Computed values

crystal; case; functional; remark; result
a-In–Ga–Zn–O with cation ratio In:Ga:Zn = 4:1:1; O atom (neighbours Ga at 2.01 Å (which has 6 O), In at 2.14 Å (5 O), In at 2.19 Å (6 O)), defect-free, quenched sample 5, rearranged to a lower form, 1 eV broadening, energy scale calibrated to ZnO's measured peak; r2SCAN with half a core hole; "not checked against measurements; a learned potential made the glass"; "peak cross-section of the O K-edge absorption (1st of 4 peaks) 0.88 Mb; peak cross-section of the O K-edge absorption (2nd of 4 peaks) 0.79 Mb; peak cross-section of the O K-edge absorption (3rd of 4 peaks) 0.85 Mb; peak cross-section of the O K-edge absorption (4th of 4 peaks) 0.44 Mb"
a-In–Ga–Zn–O with cation ratio In:Ga:Zn = 3:2:1; O atom (neighbours Ga at 1.82 Å (which has 5 O), Zn at 1.91 Å (4 O), Zn at 1.93 Å (5 O)), defect-free, quenched sample 4, 1 eV broadening, energy scale calibrated to ZnO's measured peak; LAK with a full core hole on r2SCAN geometries; "not checked against measurements; a learned potential made the glass"; "peak cross-section of the O K-edge absorption (1st of 3 peaks) 1.23 Mb; peak cross-section of the O K-edge absorption (2nd of 3 peaks) 0.68 Mb; peak cross-section of the O K-edge absorption (3rd of 3 peaks) 0.37 Mb"
In2O3 in the amorphous state; O atom (neighbours In at 2.10 Å (which has 6 O), In at 2.11 Å (6 O), In at 2.23 Å (6 O), In at 2.32 Å (6 O)), defect-free, quenched sample 5, 1 eV broadening, energy scale calibrated to ZnO's measured peak; r2SCAN with a full core hole; "not checked against measurements; a learned potential made the glass"; "peak cross-section of the O K-edge absorption (1st of 2 peaks) 0.89 Mb; peak cross-section of the O K-edge absorption (2nd of 2 peaks) 0.98 Mb"
amorphous In-Ga-Zn oxide (In:Ga:Zn = 2:2:1); "O atom (of a hydroxyl; neighbours Ga at 1.83 Å (which has 4 O), In at 2.18 Å (5 O); H at 0.986 Å; 0.99 Å from the defect) at interstitial H (charge +1; as a hydroxyl; nearest metals Ga at 2.3 Å, Ga at 2.5 Å, Zn at 2.6 Å, In at 2.7 Å and Zn at 3.2 Å), 1 eV broadening, energy scale calibrated to ZnO's measured peak"; LAK with a full core hole on r2SCAN geometries; "not checked against measurements; a learned potential made the glass"; peak cross-section of the O K-edge absorption (the only peak) 1.66 Mb
non-crystalline In-Ga oxide of metal composition In:Ga = 1:1; O atom (neighbours In at 2.09 Å (which has 5 O), In at 2.10 Å (6 O), In at 2.16 Å (5 O)), defect-free, quenched sample 5, 1 eV broadening, energy scale calibrated to ZnO's measured peak; r2SCAN with a full core hole; "not checked against measurements; a learned potential made the glass"; "peak cross-section of the O K-edge absorption (1st of 4 peaks) 1.03 Mb; peak cross-section of the O K-edge absorption (2nd of 4 peaks) 0.64 Mb; peak cross-section of the O K-edge absorption (3rd of 4 peaks) 0.70 Mb; peak cross-section of the O K-edge absorption (4th of 4 peaks) 0.42 Mb"
non-crystalline Ga-Zn oxide of metal composition Ga:Zn = 1:1; "O atom (neighbours Ga at 1.82 Å (which has 4 O), Ga at 1.93 Å (5 O), Zn at 2.01 Å (4 O); 1.91 Å from the defect) at an O vacancy (charge +2; the missing O was bonded to 2 Ga and 1 Zn; nearest metals Zn at 2.1 Å, Ga at 2.1 Å, Ga at 2.5 Å, Ga at 3.1 Å and Ga at 3.7 Å), 1 eV broadening, energy scale calibrated to ZnO's measured peak"; LAK with a full core hole on r2SCAN geometries; "not checked against measurements; a learned potential made the glass; includes a lasting rearrangement of the glass"; "peak cross-section of the O K-edge absorption (1st of 2 peaks) 1.18 Mb; peak cross-section of the O K-edge absorption (2nd of 2 peaks) 0.47 Mb"
InGaZnO4 (amorphous, low density, 5.24 g/cm³); O atom (neighbours Ga at 1.81 Å (which has 4 O), Ga at 1.85 Å (4 O), In at 2.08 Å (5 O)), defect-free, quenched sample 5, 1 eV broadening, energy scale calibrated to ZnO's measured peak; LAK with a full core hole on r2SCAN geometries; "not checked against measurements; a learned potential made the glass"; "peak cross-section of the O K-edge absorption (1st of 3 peaks) 1.09 Mb; peak cross-section of the O K-edge absorption (2nd of 3 peaks) 1.07 Mb; peak cross-section of the O K-edge absorption (3rd of 3 peaks) 0.38 Mb"
a-In–Ga–Zn–O with cation ratio In:Ga:Zn = 10:1:1; "O atom (of a hydroxyl; neighbours In at 2.15 Å (which has 5 O), In at 2.16 Å (5 O), In at 2.33 Å (6 O); H at 0.968 Å; 0.97 Å from the defect) at interstitial H (charge +1; as a hydroxyl; nearest metals In at 2.7 Å, In at 2.7 Å, In at 2.9 Å, Zn at 3.1 Å and In at 3.1 Å), 1 eV broadening, energy scale calibrated to ZnO's measured peak"; LAK with a full core hole on r2SCAN geometries; "not checked against measurements; a learned potential made the glass"; "peak cross-section of the O K-edge absorption (1st of 3 peaks) 1.65 Mb; peak cross-section of the O K-edge absorption (2nd of 3 peaks) 0.70 Mb; peak cross-section of the O K-edge absorption (3rd of 3 peaks) 0.71 Mb"
amorphous In-Ga-Zn oxide (In:Ga:Zn = 3:1:1); "O atom (neighbours Ga at 1.88 Å (which has 3 O), In at 2.07 Å (5 O), In at 2.10 Å (6 O); 2.94 Å from the defect) at an O vacancy (charge 0; the missing O was bonded to 2 In, 1 Ga and 1 Zn; nearest metals Ga at 1.4 Å, In at 2.0 Å, In at 2.2 Å, Zn at 2.6 Å and Ga at 3.2 Å), 1 eV broadening, energy scale calibrated to ZnO's measured peak"; r2SCAN with a full core hole; "not checked against measurements; a learned potential made the glass; it may ionize in a larger cell"; "peak cross-section of the O K-edge absorption (1st of 2 peaks) 0.82 Mb; peak cross-section of the O K-edge absorption (2nd of 2 peaks) 0.93 Mb"
non-crystalline In-Ga oxide of metal composition In:Ga = 1:5; O atom (neighbours Ga at 1.85 Å (which has 4 O), Ga at 1.99 Å (5 O), In at 2.25 Å (6 O)), defect-free, quenched sample 4, 1 eV broadening, energy scale calibrated to ZnO's measured peak; LAK with a full core hole on r2SCAN geometries; "not checked against measurements; a learned potential made the glass"; "peak cross-section of the O K-edge absorption (1st of 3 peaks) 0.86 Mb; peak cross-section of the O K-edge absorption (2nd of 3 peaks) 0.77 Mb; peak cross-section of the O K-edge absorption (3rd of 3 peaks) 0.35 Mb"
non-crystalline Ga-Zn oxide of metal composition Ga:Zn = 1:5; "O atom (neighbours Zn at 1.83 Å (which has 4 O), Zn at 1.90 Å (4 O), Zn at 1.90 Å (4 O); 3.15 Å from the defect) at an O vacancy (charge 0; the missing O was bonded to 4 Zn; nearest metals Zn at 1.4 Å, Zn at 1.9 Å, Zn at 1.9 Å, Ga at 3.3 Å and Zn at 3.5 Å), 1 eV broadening, energy scale calibrated to ZnO's measured peak"; r2SCAN with half a core hole; "not checked against measurements; a learned potential made the glass"; "peak cross-section of the O K-edge absorption (1st of 2 peaks) 1.15 Mb; peak cross-section of the O K-edge absorption (2nd of 2 peaks) 0.49 Mb"
amorphous Ga-Zn oxide (Ga:Zn = 5:1); O atom (neighbours Ga at 1.87 Å (which has 4 O), Ga at 1.89 Å (4 O), Ga at 1.91 Å (4 O)), defect-free, quenched sample 6, 1 eV broadening, energy scale calibrated to ZnO's measured peak; r2SCAN with half a core hole; "not checked against measurements; a learned potential made the glass"; "peak cross-section of the O K-edge absorption (1st of 2 peaks) 1.37 Mb; peak cross-section of the O K-edge absorption (2nd of 2 peaks) 0.67 Mb"
amorphous Ga-Zn oxide (Ga:Zn = 2:1); O atom (neighbours Ga at 1.92 Å (which has 4 O), Zn at 1.94 Å (4 O), Zn at 2.00 Å (4 O), Zn at 2.16 Å (4 O)), defect-free, quenched sample 4, 1 eV broadening, energy scale calibrated to ZnO's measured peak; r2SCAN with half a core hole; "not checked against measurements; a learned potential made the glass"; "peak cross-section of the O K-edge absorption (1st of 4 peaks) 1.28 Mb; peak cross-section of the O K-edge absorption (2nd of 4 peaks) 0.96 Mb; peak cross-section of the O K-edge absorption (3rd of 4 peaks) 0.70 Mb; peak cross-section of the O K-edge absorption (4th of 4 peaks) 0.60 Mb"
non-crystalline In-Zn oxide of metal composition In:Zn = 1:5; O atom (neighbours Zn at 1.90 Å (which has 4 O), Zn at 1.92 Å (4 O), Zn at 1.96 Å (4 O), In at 2.22 Å (5 O)), defect-free, quenched sample 1, 1 eV broadening, energy scale calibrated to ZnO's measured peak; LAK with a full core hole on r2SCAN geometries; "not checked against measurements; a learned potential made the glass"; peak cross-section of the O K-edge absorption (the only peak) 0.98 Mb
a-In–Ga–Zn–O with cation ratio In:Ga:Zn = 2:3:1; O atom (neighbours Zn at 1.92 Å (which has 4 O), Ga at 1.92 Å (4 O), Ga at 1.97 Å (5 O), In at 2.28 Å (6 O)), defect-free, quenched sample 6, 1 eV broadening, energy scale calibrated to ZnO's measured peak; r2SCAN with half a core hole; "not checked against measurements; a learned potential made the glass"; "peak cross-section of the O K-edge absorption (1st of 2 peaks) 1.37 Mb; peak cross-section of the O K-edge absorption (2nd of 2 peaks) 0.77 Mb"
non-crystalline In-Zn oxide of metal composition In:Zn = 1:2; "O atom (neighbours Zn at 1.98 Å (which has 4 O), In at 2.06 Å (5 O), In at 2.10 Å (5 O); 2.53 Å from the defect) at an O vacancy (charge 0; the missing O was bonded to 2 In and 2 Zn; nearest metals In at 2.0 Å, Zn at 2.0 Å, Zn at 2.1 Å, In at 2.4 Å and Zn at 3.4 Å), 1 eV broadening, energy scale calibrated to ZnO's measured peak"; LAK with a full core hole on r2SCAN geometries; "not checked against measurements; a learned potential made the glass; it may ionize in a larger cell"; "peak cross-section of the O K-edge absorption (1st of 3 peaks) 0.89 Mb; peak cross-section of the O K-edge absorption (2nd of 3 peaks) 0.65 Mb; peak cross-section of the O K-edge absorption (3rd of 3 peaks) 0.50 Mb"